Computed values

At the r²SCAN+rVV10 level, the reaction O-H* + HfCl4 → O-HfCl3* + HCl (first ligand exchange) on Si(111), with one OH on each top Si atom (1.15 nm² cell) (remark: not checked against measurements) shows a pre-reaction adsorption energy, negative when bound of -1.16 eV, an energy of the separated products relative to the separated reactants of -1.06 eV, an energy change from separated reactants to products still adsorbed on the surface of -1.17 eV and a desorption energy of the volatile product of 0.11 eV.

At the HSE06-D3(BJ)//r²SCAN+rVV10 level, the etch step (*O)3Si(CH3) + H(g) → (*O)3Si(CH2•) + H2(g) (H• taking H) on α-cristobalite SiO₂(101) slab terminated by 4.9 single Si–OH groups per nm² of surface (1.63 nm² cell) (remark: not checked against measurements) shows an initial-state adsorption energy Ead (negative for binding) of -0.04 eV, a ΔE_rxn with reactants and products at infinite separation of 0.09 eV, a relative energy of the adsorbed product state (separated reactants = 0) of 0.01 eV and an E_des of the gaseous product of 0.08 eV.